LDA predicts that Si3C in P3m1, No. 156 (ε_biax = +2.4% in the (0001) plane) has a DOS near E_F (about ±0.4 eV) of 0.145 states/eV per atom.